When ZnSiN2 (R3m) (+1.5% biaxial strain in the (11-20) plane) is calculated with PBEsol, the bulk modulus B0 is 166 GPa.
When IrRhAl2 (P4/mmm) is calculated with PBEsol, the bulk modulus B0 is 229 GPa.